Hf1 S8 Zr3 (space group R-3m, no. 166) / r2SCAN and r2SCAN+rVV10 / electronic permittivity 7.64 / ionic permittivity 21.4 / refractive index 2.76 / birefringence 0.887 / reflectance below the gap 0.220 / electronic polarisability 46.0 Å³ per formula unit
pyrochlore In2Ge2O7 / DFT (r2SCAN) / electronic permittivity 4.30 / ionic permittivity 15.5 / refractive index 2.07 / birefringence 0.000 / reflectance below the gap 0.122 / electronic polarisability 14.4 Å³ per formula unit
Ca1 Mn1 Se3 Sr1 (space group Cmcm, no. 63) / hybrid DFT (HSE06) / electronic permittivity 5.26 / refractive index 2.29 / birefringence 0.076 / reflectance below the gap 0.154 / electronic polarisability 21.9 Å³ per formula unit
Ge1 Mg2 S4 (space group Pnma, no. 62) / hybrid DFT (HSE06) / electronic permittivity 4.81 / refractive index 2.19 / birefringence 0.135 / reflectance below the gap 0.140 / electronic polarisability 19.3 Å³ per formula unit
P1 S1 Sc1 Se3 (space group P-1, no. 2) / hybrid DFT (HSE06) / electronic permittivity 6.11 / refractive index 2.47 / birefringence 0.485 / reflectance below the gap 0.180 / electronic polarisability 22.3 Å³ per formula unit
vacancy-ordered double perovskite Cs2TeBr6 / hybrid DFT (HSE06) / electronic permittivity 3.92 / refractive index 1.98 / birefringence 0.000 / reflectance below the gap 0.108 / electronic polarisability 37.7 Å³ per formula unit
La1 O9 Sb3 (space group Cmcm, no. 63) / DFT (r2SCAN) / electronic permittivity 3.92 / ionic permittivity 11.2 / refractive index 1.98 / birefringence 0.057 / reflectance below the gap 0.108 / electronic polarisability 20.3 Å³ per formula unit
Bi1 Cl1 Mn1 S2 (space group Pnma, no. 62) / hybrid DFT (HSE06) / electronic permittivity 6.95 / refractive index 2.64 / birefringence 0.358 / reflectance below the gap 0.202 / electronic polarisability 18.0 Å³ per formula unit